Calculated properties

r2SCAN run on La2Pt3AgGa4 (space group P-4m2) finished: Pt–Ga nearest-neighbor distance = 2.49 Å, Ag–Ga nearest-neighbor distance = 2.58 Å, La–Pt nearest-neighbor distance = 3.31 Å
r2SCAN+rVV10 run on monoclinic C17H18Br2N2O (space group C2/c, no. 15) finished: C–H nearest-neighbor distance = 1.08 Å, C–O nearest-neighbor distance = 1.24 Å, minimum C–C interatomic distance = 1.38 Å, C–N nearest-neighbor distance = 1.38 Å, C–Br nearest-neighbor distance = 1.91 Å